Relaxed structures from a DFT study of Ga on Si's site at the C core of the 90° Shockley partial in SiC (F-43m)

They can include metastable forms and reference structures, such as a clean host or a free molecule. Learned potentials proposed many of the starting structures, and made any amorphous part.

The defect in the dipole's cell (C288GaSi287, net moment 1 μB), relaxed in r2SCAN:
576
Lattice="15.0888 -15.1411 0.0158 16.9147 15.1411 -0.0209 0 0 12.3218" pbc="T T T"
Si 17.458 -12.281 0.011
C 12.054 -10.415 0.01
Si 13.835 -9.779 0.009
C 8.447 -7.874 0.016
C 13.823 -7.885 0.007
Si 15.607 -7.255 0.007
C 15.64 -5.369 0.006
C 20.929 -5.382 0.007
Si 22.701 -4.779 0.022
Si 6.601 -4.698 0.011
Si 12.09 -4.718 0.003
Si 17.428 -4.736 0.004
C 17.523 -2.859 0.002
C 22.753 -2.901 0.024
C 27.848 -2.917 0.005
C 6.526 -2.803 0.006
C 12.189 -2.824 0.002
Si 2.877 -2.197 0.009
Si 14.03 -2.201 0.004
C 2.625 -0.307 0.027
C 14.279 -0.316 0.005
Si 0.811 0.324 0
Si 6.047 0.368 0.022
C 16.275 2.21 -0.001
C 27.268 2.159 0.004
Si 18.087 2.839 -0.004
Si 29.04 2.829 -0.008
Si 12.826 2.9 0
C 18.154 4.735 0.001
C 23.562 4.705 0.029
C 12.866 4.763 0.005
Si 25.353 5.338 0.004
Si 14.632 5.378 0.002
Si 19.953 5.359 0.004
C 9.342 7.241 -0.002
C 14.637 7.255 0.005
C 19.966 7.261 0.002
Si 11.106 7.854 0.019
Si 16.402 7.888 -0.001
Si 21.756 7.889 0.006
C 11.083 9.714 0.046
C 16.365 9.776 -0.006
C 21.732 9.794 -0.004
Si 12.828 10.357 0.004
Si 18.128 10.41 -0.008
C 18.034 12.301 -0.017
Si 10.922 0.502 0.125
Si 23.532 2.775 0.066
Si 24.518 -2.321 0.167
C 25.054 -0.499 0.6
Si 8.8 0.511 1.182
C 26.591 -0.493 1.312
C 13.055 -12.935 1.545
Si 14.813 -12.294 1.549
C 14.74 -10.406 1.548
C 20.032 -10.367 1.532
Si 16.506 -9.769 1.548
C 11.13 -7.886 1.547
C 16.492 -7.885 1.546
C 21.777 -7.882 1.539
Si 12.929 -7.256 1.548
Si 18.263 -7.248 1.545
C 12.964 -5.354 1.549
C 18.292 -5.371 1.544
C 7.55 -5.295 1.548
Si 9.366 -4.666 1.51
Si 14.771 -4.732 1.547
Si 20.069 -4.747 1.546
C 20.149 -2.871 1.541
C 14.871 -2.84 1.55
C 9.406 -2.733 1.454
Si 11.33 -2.159 1.528
Si 16.692 -2.206 1.54
C 16.909 -0.32 1.537
Si 18.747 0.302 1.495
Si 30.175 0.313 1.508
C 3.263 2.23 1.533
C 13.643 2.22 1.541
C 18.962 2.199 1.529
C 8.448 2.319 1.47
Si 15.429 2.85 1.54
Si 20.806 2.818 1.525
Si 4.981 2.909 1.516
Si 10.202 2.95 1.528
C 15.495 4.737 1.542
C 26.245 4.668 1.538
C 10.22 4.794 1.539
Si 6.697 5.406 1.51
Si 11.991 5.383 1.544
Si 17.278 5.368 1.54
C 17.291 7.261 1.54
C 22.667 7.26 1.55
Si 13.749 7.874 1.546
Si 19.071 7.893 1.54
C 13.716 9.75 1.546
C 19.041 9.791 1.535
Si 15.464 10.396 1.534
Si 20.82 10.43 1.535
C 15.374 12.282 1.522
Si 17.111 12.931 1.522
C 16.895 14.823 1.516
Si 11.129 -9.806 1.552
Si 23.548 -7.29 1.55
Si 7.545 -7.232 1.558
C 23.543 -5.447 1.559
Si 25.291 -4.834 1.624
C 3.826 -2.812 1.554
Si 21.929 -2.261 1.559
Si 26.962 -2.328 1.551
Si 5.609 -2.15 1.568
C 22.195 -0.417 1.559
C 5.337 -0.26 1.612
C 11.733 -0.299 1.589
Si 3.476 0.347 1.562
Si 13.494 0.333 1.557
Si 26.26 2.723 1.55
C 20.842 4.73 1.552
Si 22.653 5.333 1.566
C 11.99 7.242 1.555
C 25.263 -2.993 1.713
C 24.383 2.107 1.654
Si 23.907 0.218 1.873
C 9.088 -0.278 2.912
Si 8.594 -2.113 3.028
C 29.283 -0.335 3.008
Si 21.345 0.259 3.023
Si 27.4 0.265 2.958
Si 7.579 2.954 3.019
C 7.581 4.802 3.045
C 15.718 -12.925 3.088
Si 17.463 -12.282 3.092
C 12.052 -10.422 3.088
C 17.397 -10.402 3.087
Si 13.833 -9.782 3.087
Si 19.149 -9.757 3.082
C 8.442 -7.883 3.096
C 13.824 -7.887 3.087
C 19.133 -7.889 3.084
Si 15.608 -7.256 3.086
Si 20.896 -7.271 3.082
Si 10.235 -7.234 3.084
C 15.645 -5.367 3.085
C 20.904 -5.419 3.086
C 10.255 -5.303 3.073
Si 22.672 -4.847 3.095
Si 12.08 -4.708 3.088
Si 17.433 -4.734 3.083
Si 6.652 -4.643 3.093
C 22.677 -3.03 3.097
C 27.851 -2.903 3.098
C 12.158 -2.806 3.097
C 17.532 -2.849 3.082
C 6.647 -2.669 3.092
Si 2.868 -2.199 3.088
Si 14.02 -2.195 3.092
Si 19.328 -2.221 3.076
C 2.631 -0.306 3.087
C 14.277 -0.31 3.112
C 19.537 -0.336 3.06
Si 0.823 0.325 3.07
Si 16.094 0.324 3.087
Si 10.864 0.353 3.097
C 11.014 2.238 3.063
C 16.281 2.212 3.079
C 21.656 2.159 3.097
C 27.244 2.164 3.062
C 5.826 2.349 3.068
Si 18.092 2.839 3.07
Si 29.03 2.818 3.059
Si 12.792 2.858 3.077
C 12.846 4.735 3.083
C 18.157 4.737 3.079
C 23.545 4.683 3.128
Si 25.35 5.325 3.085
Si 9.345 5.403 3.074
Si 14.621 5.364 3.081
Si 19.956 5.365 3.084
C 14.63 7.245 3.084
C 9.34 7.251 3.082
C 19.974 7.273 3.083
Si 11.109 7.849 3.1
Si 16.398 7.883 3.079
Si 21.77 7.906 3.085
C 11.093 9.698 3.126
C 16.362 9.772 3.075
C 21.762 9.833 3.075
Si 12.828 10.36 3.091
Si 18.124 10.408 3.072
C 18.029 12.298 3.063
Si 14.466 12.917 3.053
Si 6.004 0.504 3.202
Si 23.53 2.751 3.182
Si 24.352 -2.347 3.27
C 23.85 -0.52 3.755
Si 8.116 0.516 4.266
C 22.307 -0.5 4.422
C 26.741 -0.382 4.544
C 13.04 -12.938 4.621
Si 14.808 -12.299 4.626
C 14.736 -10.409 4.629
C 20.032 -10.364 4.631
Si 11.148 -9.783 4.629
Si 16.503 -9.772 4.628
C 11.14 -7.873 4.624
C 16.49 -7.887 4.627
C 21.78 -7.881 4.623
Si 18.26 -7.252 4.624
Si 23.55 -7.284 4.639
Si 7.542 -7.236 4.636
Si 12.935 -7.25 4.625
C 12.97 -5.352 4.623
C 18.288 -5.376 4.625
C 23.549 -5.435 4.646
C 7.549 -5.301 4.633
Si 20.063 -4.764 4.624
Si 9.363 -4.669 4.625
Si 14.776 -4.73 4.625
C 20.135 -2.893 4.623
C 3.811 -2.828 4.623
C 14.881 -2.841 4.625
C 9.399 -2.736 4.624
Si 21.91 -2.328 4.613
Si 26.961 -2.273 4.628
Si 5.58 -2.153 4.628
Si 16.699 -2.204 4.622
C 16.927 -0.319 4.622
Si 3.422 0.342 4.642
Si 13.437 0.342 4.648
Si 18.74 0.314 4.602
Si 30.153 0.31 4.567
C 3.257 2.231 4.621
C 13.632 2.222 4.622
C 18.945 2.206 4.618
C 8.437 2.32 4.555
Si 15.425 2.849 4.617
Si 20.777 2.819 4.618
Si 26.337 2.804 4.636
Si 4.979 2.914 4.622
Si 10.195 2.907 4.598
C 15.491 4.736 4.621
C 20.837 4.724 4.627
C 26.28 4.712 4.621
C 10.216 4.767 4.609
Si 22.646 5.338 4.647
Si 6.699 5.405 4.596
Si 11.986 5.372 4.625
Si 17.276 5.365 4.619
C 11.989 7.234 4.636
C 17.289 7.257 4.619
C 22.663 7.261 4.63
Si 13.749 7.868 4.625
Si 19.069 7.889 4.62
C 13.719 9.742 4.625
C 19.037 9.785 4.613
Si 15.463 10.397 4.613
Si 20.815 10.421 4.614
C 15.373 12.287 4.599
Si 17.111 12.933 4.6
C 16.894 14.825 4.582
Si 25.304 -4.828 4.682
C 25.284 -2.98 4.736
Si 11.293 -2.16 4.652
C 5.182 -0.284 4.679
C 11.568 -0.272 4.694
C 24.56 2.142 4.741
Si 24.994 0.255 4.959
C 7.826 -0.287 5.982
Si 21.519 0.259 6.043
Si 8.321 -2.148 6.101
C 19.629 -0.336 6.104
C 29.367 -0.339 6.124
Si 27.57 0.262 6.079
C 21.688 2.162 6.137
C 5.874 2.257 6.147
Si 7.586 2.94 6.106
C 7.58 4.789 6.13
Si 9.346 5.388 6.149
C 18.033 12.302 6.144
Si 14.473 12.908 6.14
C 15.712 -12.925 6.169
Si 17.458 -12.281 6.172
C 12.055 -10.414 6.171
C 17.397 -10.397 6.169
Si 13.836 -9.778 6.17
Si 19.148 -9.739 6.164
C 8.442 -7.881 6.177
C 13.824 -7.883 6.168
C 19.139 -7.87 6.165
Si 15.609 -7.253 6.168
Si 20.909 -7.251 6.163
Si 10.24 -7.244 6.165
C 15.645 -5.363 6.167
C 20.93 -5.382 6.168
C 10.271 -5.329 6.153
Si 22.705 -4.786 6.183
Si 6.6 -4.7 6.172
Si 12.09 -4.719 6.164
Si 17.435 -4.732 6.165
C 22.758 -2.905 6.185
C 27.852 -2.918 6.164
C 6.526 -2.804 6.167
C 12.189 -2.824 6.164
C 17.537 -2.844 6.163
Si 2.876 -2.197 6.17
Si 14.032 -2.2 6.165
Si 19.34 -2.218 6.155
C 2.625 -0.307 6.188
C 14.283 -0.315 6.167
Si 0.811 0.324 6.161
Si 16.092 0.324 6.155
Si 6.047 0.369 6.184
C 16.274 2.212 6.16
C 27.27 2.157 6.165
C 11.064 2.343 6.155
Si 18.082 2.842 6.156
Si 23.543 2.755 6.224
Si 29.043 2.829 6.153
Si 12.825 2.901 6.161
C 18.152 4.735 6.162
C 23.548 4.685 6.188
C 12.865 4.763 6.166
Si 25.35 5.328 6.165
Si 14.63 5.379 6.163
Si 19.95 5.354 6.165
C 9.343 7.236 6.158
C 14.636 7.256 6.165
C 19.965 7.257 6.162
Si 11.107 7.85 6.178
Si 16.401 7.889 6.16
Si 21.755 7.886 6.167
C 11.087 9.709 6.204
C 16.364 9.776 6.155
C 21.731 9.791 6.157
Si 12.83 10.355 6.163
Si 18.127 10.411 6.152
Si 24.528 -2.325 6.324
Si 10.921 0.503 6.284
C 25.071 -0.502 6.759
Si 8.797 0.511 7.345
C 26.599 -0.496 7.476
C 9.405 -2.734 7.615
C 22.177 -0.378 7.631
C 8.447 2.318 7.631
C 13.055 -12.934 7.706
Si 14.814 -12.294 7.71
C 14.74 -10.405 7.709
C 20.032 -10.367 7.693
Si 11.13 -9.806 7.712
Si 16.506 -9.769 7.709
C 11.13 -7.886 7.708
C 16.493 -7.884 7.707
C 21.778 -7.883 7.7
Si 12.93 -7.255 7.709
Si 23.55 -7.295 7.71
Si 7.543 -7.235 7.72
Si 18.264 -7.247 7.706
C 23.548 -5.455 7.716
C 12.966 -5.353 7.709
C 18.294 -5.368 7.706
C 7.549 -5.298 7.708
Si 9.366 -4.668 7.671
Si 14.773 -4.73 7.709
Si 20.072 -4.749 7.708
C 20.153 -2.867 7.703
C 3.826 -2.812 7.715
C 14.876 -2.837 7.71
Si 21.933 -2.269 7.716
Si 26.97 -2.332 7.711
Si 11.329 -2.159 7.689
Si 16.699 -2.204 7.703
Si 5.609 -2.15 7.728
C 11.73 -0.298 7.748
C 16.93 -0.318 7.688
Si 3.476 0.347 7.723
Si 13.491 0.335 7.716
Si 18.766 0.311 7.666
Si 30.175 0.313 7.67
C 3.263 2.23 7.694
C 13.642 2.221 7.702
C 18.959 2.201 7.69
Si 26.265 2.725 7.711
Si 20.797 2.803 7.698
Si 4.981 2.909 7.677
Si 10.202 2.949 7.69
Si 15.427 2.852 7.702
C 15.493 4.738 7.703
C 20.844 4.713 7.702
C 26.244 4.667 7.699
C 10.22 4.793 7.701
Si 22.653 5.326 7.729
Si 6.697 5.406 7.671
Si 11.991 5.382 7.706
Si 17.276 5.368 7.702
C 11.99 7.242 7.717
C 17.29 7.261 7.701
C 22.666 7.254 7.709
Si 13.749 7.874 7.707
Si 19.07 7.894 7.699
C 13.716 9.75 7.708
C 19.04 9.791 7.695
Si 15.464 10.396 7.696
Si 20.82 10.43 7.695
C 15.374 12.282 7.683
Si 17.111 12.931 7.683
C 16.895 14.823 7.677
Si 25.296 -4.843 7.78
C 5.337 -0.26 7.773
C 24.386 2.109 7.812
C 25.275 -3.005 7.862
Si 23.929 0.226 8.013
C 9.088 -0.279 9.074
Si 27.401 0.263 9.123
C 15.718 -12.925 9.249
C 12.052 -10.422 9.249
C 17.397 -10.401 9.248
Si 13.833 -9.782 9.248
Si 19.15 -9.757 9.243
C 13.824 -7.887 9.248
C 19.134 -7.888 9.245
Si 15.609 -7.255 9.247
Si 20.897 -7.27 9.242
Si 10.235 -7.235 9.245
C 15.646 -5.366 9.246
C 20.907 -5.418 9.246
C 10.255 -5.303 9.233
Si 22.677 -4.851 9.249
Si 12.08 -4.707 9.248
Si 17.435 -4.732 9.246
C 22.691 -3.038 9.24
C 17.535 -2.847 9.243
Si 2.868 -2.199 9.249
Si 19.333 -2.219 9.244
Si 8.594 -2.113 9.189
C 2.63 -0.306 9.248
C 19.547 -0.333 9.224
C 29.284 -0.336 9.17
Si 0.823 0.325 9.231
Si 16.096 0.325 9.242
Si 21.356 0.261 9.176
C 11.014 2.238 9.224
C 16.281 2.212 9.238
C 27.244 2.163 9.223
C 5.826 2.349 9.229
Si 18.093 2.839 9.24
Si 29.03 2.818 9.22
Si 12.792 2.858 9.239
Si 7.579 2.954 9.18
C 12.846 4.736 9.245
C 18.158 4.737 9.238
C 7.581 4.802 9.206
Si 25.349 5.324 9.248
Si 9.345 5.402 9.236
Si 14.621 5.364 9.243
Si 19.956 5.365 9.241
C 14.63 7.245 9.245
C 9.34 7.25 9.244
C 19.974 7.273 9.237
Si 16.397 7.883 9.241
Si 21.77 7.905 9.245
C 16.361 9.772 9.236
C 21.762 9.832 9.235
Si 18.124 10.407 9.233
C 18.028 12.298 9.224
Si 14.466 12.917 9.215
Si 17.464 -12.282 9.253
C 8.442 -7.883 9.257
Si 6.652 -4.643 9.254
C 27.852 -2.904 9.261
C 12.158 -2.806 9.256
C 6.647 -2.669 9.252
Si 14.02 -2.194 9.251
C 14.277 -0.309 9.266
Si 10.864 0.353 9.259
C 21.658 2.16 9.258
Si 23.529 2.751 9.346
C 23.545 4.683 9.289
Si 11.109 7.849 9.263
C 11.093 9.698 9.289
Si 12.828 10.359 9.254
Si 24.37 -2.358 9.409
Si 6.003 0.504 9.363
C 23.876 -0.53 9.841
Si 8.116 0.516 10.428
C 22.368 -0.542 10.467
C 26.739 -0.38 10.708
Si 30.152 0.31 10.73
C 8.438 2.321 10.716
C 16.893 14.825 10.743
C 13.04 -12.938 10.782
Si 14.807 -12.299 10.788
C 14.736 -10.409 10.79
C 20.032 -10.364 10.792
Si 11.147 -9.784 10.79
Si 16.503 -9.772 10.789
C 11.14 -7.873 10.784
C 16.49 -7.887 10.788
C 21.78 -7.88 10.784
Si 12.934 -7.25 10.786
Si 18.261 -7.251 10.785
Si 23.549 -7.281 10.8
Si 7.543 -7.233 10.798
C 12.969 -5.353 10.784
C 18.29 -5.376 10.786
C 23.547 -5.432 10.807
C 7.549 -5.299 10.794
Si 20.066 -4.758 10.785
Si 25.301 -4.824 10.843
Si 9.364 -4.668 10.786
Si 14.774 -4.732 10.786
C 20.142 -2.888 10.784
C 3.811 -2.828 10.783
C 14.877 -2.843 10.784
C 9.4 -2.735 10.784
Si 21.924 -2.32 10.759
Si 26.959 -2.27 10.791
Si 5.58 -2.152 10.789
Si 11.293 -2.16 10.813
Si 16.694 -2.205 10.783
C 5.182 -0.284 10.84
C 16.911 -0.32 10.773
Si 3.422 0.342 10.803
Si 13.438 0.341 10.807
Si 18.732 0.307 10.777
C 3.257 2.231 10.782
C 13.633 2.221 10.782
C 18.951 2.205 10.781
Si 15.427 2.847 10.779
Si 20.788 2.832 10.794
Si 26.332 2.803 10.797
Si 4.979 2.914 10.783
Si 10.196 2.908 10.76
C 15.493 4.735 10.782
C 20.835 4.74 10.778
C 26.279 4.712 10.782
C 10.216 4.768 10.771
Si 22.646 5.344 10.81
Si 6.699 5.405 10.757
Si 11.986 5.373 10.787
Si 17.278 5.364 10.781
C 11.988 7.236 10.799
C 17.29 7.257 10.78
C 22.665 7.266 10.79
Si 13.749 7.869 10.787
Si 19.07 7.888 10.78
C 13.718 9.742 10.787
C 19.038 9.784 10.773
Si 15.463 10.397 10.775
Si 20.816 10.421 10.774
C 15.372 12.287 10.762
Si 17.111 12.932 10.761
C 25.281 -2.976 10.897
C 11.569 -0.272 10.855
C 24.553 2.141 10.899
Si 24.978 0.252 11.101
C 7.825 -0.286 12.142
Ga 21.523 0.266 12.176
Si 27.564 0.264 12.239
C 15.712 -12.926 12.33
C 17.397 -10.397 12.33
Si 19.148 -9.739 12.325
C 19.139 -7.87 12.326
Si 10.242 -7.241 12.326
Si 20.908 -7.249 12.324
C 10.272 -5.326 12.314
Si 19.321 -2.219 12.316
Si 8.321 -2.147 12.261
C 19.522 -0.374 12.277
C 29.364 -0.338 12.286
Si 16.089 0.321 12.315
C 5.875 2.257 12.308
C 11.066 2.343 12.316
C 21.707 2.275 12.305
Si 7.586 2.94 12.268
C 7.58 4.79 12.291
Si 9.346 5.391 12.31
Si 14.47 12.909 12.303
